Simulation summary

[r2SCAN meta-GGA] CoIrGe4 [#123]: spectral extent of optical hyperbolicity = 0.00 eV, average interband ε₂ between 800 and 2500 nm = 41
[r2SCAN meta-GGA] Mg6Ga5Sn [#71]: spectral extent of optical hyperbolicity = 0.18 eV, average interband ε₂ between 800 and 2500 nm = 20
[r2SCAN meta-GGA] Rh2AuZn9 [P4/mmm]: spectral extent of optical hyperbolicity = 0.00 eV, average interband ε₂ between 800 and 2500 nm = 50
[r2SCAN meta-GGA] Ba2MgPt2In3 [#8]: spectral extent of optical hyperbolicity = 0.00 eV, average interband ε₂ between 800 and 2500 nm = 32
[r2SCAN meta-GGA] Mg4Rh5Sn [#123]: spectral extent of optical hyperbolicity = 0.00 eV, average interband ε₂ between 800 and 2500 nm = 30
[r2SCAN meta-GGA] LaCu2Zn [#194]: spectral extent of optical hyperbolicity = 0.00 eV, average interband ε₂ between 800 and 2500 nm = 35
[r2SCAN meta-GGA] Ti6RhTe2 [#189]: spectral extent of optical hyperbolicity = 0.00 eV, average interband ε₂ between 800 and 2500 nm = 42
[r2SCAN meta-GGA] La3Au2In9 [Immm]: spectral extent of optical hyperbolicity = 0.00 eV, average interband ε₂ between 800 and 2500 nm = 41
[r2SCAN meta-GGA] Tm4Ni13C4 [#65]: spectral extent of optical hyperbolicity = 0.00 eV, average interband ε₂ between 800 and 2500 nm = 38
[r2SCAN meta-GGA] Y3Ag3Zn2 [#189]: spectral extent of optical hyperbolicity = 0.00 eV, average interband ε₂ between 800 and 2500 nm = 36
[r2SCAN meta-GGA] FeCoRh2 [#119]: spectral extent of optical hyperbolicity = 0.00 eV, average interband ε₂ between 800 and 2500 nm = 57
[r2SCAN meta-GGA] Y4Ir2In5 [#10]: spectral extent of optical hyperbolicity = 0.00 eV, average interband ε₂ between 800 and 2500 nm = 44
[r2SCAN meta-GGA] LaPt3Si [#99]: spectral extent of optical hyperbolicity = 0.00 eV, average interband ε₂ between 800 and 2500 nm = 34
[r2SCAN meta-GGA] Mg5In2Ga [#139]: spectral extent of optical hyperbolicity = 0.00 eV, average interband ε₂ between 800 and 2500 nm = 63
[r2SCAN meta-GGA] Ca2PdGe [#38]: spectral extent of optical hyperbolicity = 0.22 eV, average interband ε₂ between 800 and 2500 nm = 9.4
[r2SCAN meta-GGA] BaSr2Cu2 [P4/mbm]: spectral extent of optical hyperbolicity = 0.00 eV, average interband ε₂ between 800 and 2500 nm = 31
[r2SCAN meta-GGA] TaAl [#65]: spectral extent of optical hyperbolicity = 0.00 eV, average interband ε₂ between 800 and 2500 nm = 48
[r2SCAN meta-GGA] SrAg2Zn2 [#139]: spectral extent of optical hyperbolicity = 0.00 eV, average interband ε₂ between 800 and 2500 nm = 32
[r2SCAN meta-GGA] SmZnGa [#194]: spectral extent of optical hyperbolicity = 0.02 eV, average interband ε₂ between 800 and 2500 nm = 34
[r2SCAN+rVV10] Zr2BCl2 [#166]: spectral extent of optical hyperbolicity = 0.89 eV, average interband ε₂ between 800 and 2500 nm = 1.2
[r2SCAN meta-GGA] CaPt2AuO6 [#65]: spectral extent of optical hyperbolicity = 0.16 eV, average interband ε₂ between 800 and 2500 nm = 1.7
[r2SCAN meta-GGA] Mg5Pt4Ag [#123]: spectral extent of optical hyperbolicity = 0.00 eV, average interband ε₂ between 800 and 2500 nm = 30
[r2SCAN meta-GGA] Rb2LaF6 [P-62m]: spectral extent of optical hyperbolicity = 0.00 eV, average interband ε₂ between 800 and 2500 nm = 1.7
[r2SCAN meta-GGA] LaSc2Pd [#123]: spectral extent of optical hyperbolicity = 0.00 eV, average interband ε₂ between 800 and 2500 nm = 45